DFT results

F₅ThTl in P2₁/c
functional: r2SCAN
mean Bader basin volume V_Bader of Tl: 29.4 Å^3
mean Bader basin volume V_Bader of Th: 16.0 Å^3
mean Bader basin volume V_Bader of F: 14.0 Å^3

BeCeCsSe₄ in P2₁/m
functional: r2SCAN+rVV10
mean Bader basin volume V_Bader of Cs: 38.1 Å^3
mean Bader basin volume V_Bader of Ce: 19.1 Å^3
mean Bader basin volume V_Bader of Be: 2.4 Å^3
mean Bader basin volume V_Bader of Se: 33.5 Å^3

Mg(CH2N5)2·4H2O in P-1
functional: r2SCAN+rVV10
mean Bader basin volume V_Bader of Mg: 4.7 Å^3
mean Bader basin volume V_Bader of C: 5.0 Å^3
mean Bader basin volume V_Bader of O: 18.0 Å^3
mean Bader basin volume V_Bader of N: 13.2 Å^3
mean Bader basin volume V_Bader of H: 2.2 Å^3

Ag₄Se in I4/m
functional: r2SCAN
mean Bader basin volume V_Bader of Ag: 17.5 Å^3
mean Bader basin volume V_Bader of Se: 21.6 Å^3

CEu₂O₇Si in P1̄
functional: r2SCAN
mean Bader basin volume V_Bader of Eu: 14.8 Å^3
mean Bader basin volume V_Bader of Si: 2.8 Å^3
mean Bader basin volume V_Bader of C: 2.7 Å^3
mean Bader basin volume V_Bader of O: 13.8 Å^3

Bi₂Ca₃O in Cmcm
functional: r2SCAN+rVV10
mean Bader basin volume V_Bader of Ca: 14.8 Å^3
mean Bader basin volume V_Bader of Bi: 47.9 Å^3
mean Bader basin volume V_Bader of O: 17.9 Å^3

Ba₃Mo₂O₉ in R3̄c
functional: r2SCAN
mean Bader basin volume V_Bader of Ba: 22.7 Å^3
mean Bader basin volume V_Bader of Mo: 8.6 Å^3
mean Bader basin volume V_Bader of O: 13.4 Å^3

Ni₂Sb₃ in R3̄c
functional: r2SCAN
mean Bader basin volume V_Bader of Ni: 13.4 Å^3
mean Bader basin volume V_Bader of Sb: 23.9 Å^3

CaN₂Sn₂ in R3̄m
functional: r2SCAN+rVV10
mean Bader basin volume V_Bader of Ca: 11.5 Å^3
mean Bader basin volume V_Bader of Sn: 25.0 Å^3
mean Bader basin volume V_Bader of N: 14.9 Å^3

C10H11N3OS in P-1
functional: r2SCAN+rVV10
mean Bader basin volume V_Bader of C: 9.2 Å^3
mean Bader basin volume V_Bader of H: 6.6 Å^3
mean Bader basin volume V_Bader of O: 12.6 Å^3
mean Bader basin volume V_Bader of N: 13.9 Å^3
mean Bader basin volume V_Bader of S: 31.3 Å^3

Cu₃Te₄ in C2/m
functional: r2SCAN+rVV10
mean Bader basin volume V_Bader of Cu: 14.4 Å^3
mean Bader basin volume V_Bader of Te: 30.7 Å^3

I₃La₄Si₄ in C2/m
functional: r2SCAN+rVV10
mean Bader basin volume V_Bader of La: 23.6 Å^3
mean Bader basin volume V_Bader of Si: 24.0 Å^3
mean Bader basin volume V_Bader of I: 44.7 Å^3

AcGaO₅Zr in C2/c
functional: r2SCAN
mean Bader basin volume V_Bader of Ga: 9.0 Å^3
mean Bader basin volume V_Bader of Ac: 21.8 Å^3
mean Bader basin volume V_Bader of Zr: 10.0 Å^3
mean Bader basin volume V_Bader of O: 15.0 Å^3

Mg2Pd3Ga2 in C2/m
functional: r2SCAN
mean Bader basin volume V_Bader of Mg: 5.7 Å^3
mean Bader basin volume V_Bader of Pd: 23.3 Å^3
mean Bader basin volume V_Bader of Ga: 16.7 Å^3

As₄Ca₃In₂ in Pnnm
functional: r2SCAN+rVV10
mean Bader basin volume V_Bader of Ca: 14.4 Å^3
mean Bader basin volume V_Bader of In: 22.1 Å^3
mean Bader basin volume V_Bader of As: 35.5 Å^3

PbCoOsO6 in P312
functional: r2SCAN+U
mean Bader basin volume V_Bader of Pb: 20.3 Å^3
mean Bader basin volume V_Bader of Co: 7.1 Å^3
mean Bader basin volume V_Bader of Os: 9.8 Å^3
mean Bader basin volume V_Bader of O: 12.9 Å^3

O₁₃Si₄V₄ in P1̄
functional: r2SCAN+U
mean Bader basin volume V_Bader of V: 9.7 Å^3
mean Bader basin volume V_Bader of Si: 2.8 Å^3
mean Bader basin volume V_Bader of O: 14.4 Å^3

Ba2YFeO5 in Cmc21
functional: r2SCAN+U
mean Bader basin volume V_Bader of Ba: 23.4 Å^3
mean Bader basin volume V_Bader of Y: 12.8 Å^3
mean Bader basin volume V_Bader of Fe: 9.8 Å^3
mean Bader basin volume V_Bader of O: 16.0 Å^3

O₁₀Tm₃U₂ in C2/m
functional: r2SCAN+U
mean Bader basin volume V_Bader of Tm: 11.6 Å^3
mean Bader basin volume V_Bader of U: 14.0 Å^3
mean Bader basin volume V_Bader of O: 11.9 Å^3

B₂Os₂Sm in Fddd
functional: r2SCAN
mean Bader basin volume V_Bader of Sm: 17.6 Å^3
mean Bader basin volume V_Bader of Os: 19.2 Å^3
mean Bader basin volume V_Bader of B: 9.1 Å^3

Cl₆MnSbTl in P312
functional: r2SCAN+U+rVV10
mean Bader basin volume V_Bader of Tl: 32.6 Å^3
mean Bader basin volume V_Bader of Mn: 11.4 Å^3
mean Bader basin volume V_Bader of Sb: 18.7 Å^3
mean Bader basin volume V_Bader of Cl: 32.8 Å^3

CuLaRh in Imma
functional: r2SCAN
mean Bader basin volume V_Bader of La: 20.1 Å^3
mean Bader basin volume V_Bader of Rh: 20.0 Å^3
mean Bader basin volume V_Bader of Cu: 14.8 Å^3

AgLaSn in P6₃/mmc
functional: r2SCAN
mean Bader basin volume V_Bader of La: 24.3 Å^3
mean Bader basin volume V_Bader of Ag: 24.9 Å^3
mean Bader basin volume V_Bader of Sn: 32.5 Å^3

Ba₄GeIn₃ in Pmm2
functional: r2SCAN
mean Bader basin volume V_Bader of Ba: 34.0 Å^3
mean Bader basin volume V_Bader of In: 46.0 Å^3
mean Bader basin volume V_Bader of Ge: 42.9 Å^3

Ga₂In₅Y₄ in P2/m
functional: r2SCAN
mean Bader basin volume V_Bader of Y: 17.4 Å^3
mean Bader basin volume V_Bader of In: 30.9 Å^3
mean Bader basin volume V_Bader of Ga: 24.4 Å^3

La2Ag6Ga3 in P-62m
functional: r2SCAN
mean Bader basin volume V_Bader of La: 23.6 Å^3
mean Bader basin volume V_Bader of Ag: 21.7 Å^3
mean Bader basin volume V_Bader of Ga: 19.4 Å^3

BiRh₂Sn in Pmc2₁
functional: r2SCAN
mean Bader basin volume V_Bader of Rh: 18.9 Å^3
mean Bader basin volume V_Bader of Sn: 18.9 Å^3
mean Bader basin volume V_Bader of Bi: 21.5 Å^3

Bi₇O₂₄Ti₆Y in P1
functional: r2SCAN
mean Bader basin volume V_Bader of Y: 12.0 Å^3
mean Bader basin volume V_Bader of Bi: 17.8 Å^3
mean Bader basin volume V_Bader of Ti: 7.1 Å^3
mean Bader basin volume V_Bader of O: 12.8 Å^3

Ge₄K₄Li₂O₁₃Ti in P4nc
functional: r2SCAN
mean Bader basin volume V_Bader of K: 19.7 Å^3
mean Bader basin volume V_Bader of Li: 3.0 Å^3
mean Bader basin volume V_Bader of Ti: 7.9 Å^3
mean Bader basin volume V_Bader of Ge: 8.0 Å^3
mean Bader basin volume V_Bader of O: 17.1 Å^3

Ag₅Ba₁₂Rh₂ in C2/m
functional: r2SCAN
mean Bader basin volume V_Bader of Ba: 40.2 Å^3
mean Bader basin volume V_Bader of Rh: 40.1 Å^3
mean Bader basin volume V_Bader of Ag: 56.2 Å^3

Ce₃K₃MgS₈ in R3̄m
functional: r2SCAN+rVV10
mean Bader basin volume V_Bader of K: 21.6 Å^3
mean Bader basin volume V_Bader of Ce: 19.0 Å^3
mean Bader basin volume V_Bader of Mg: 6.2 Å^3
mean Bader basin volume V_Bader of S: 34.6 Å^3

CaIn2Ga2 in I4/mmm
functional: r2SCAN
mean Bader basin volume V_Bader of Ca: 16.4 Å^3
mean Bader basin volume V_Bader of In: 26.5 Å^3
mean Bader basin volume V_Bader of Ga: 24.6 Å^3